DFT results

HSE06 on r2SCAN geometries predicts that a Zn atom (bonded to 4 O at 1.92 to 2.01 Å) in amorphous InGaZnO₄ with a low mass density of 5.24 g cm⁻³ (defect-free, quenched sample 8) (remark: such values missed their lab check; a learned potential made the glass) has a ⁶⁷Zn C_Q of 18.3 MHz.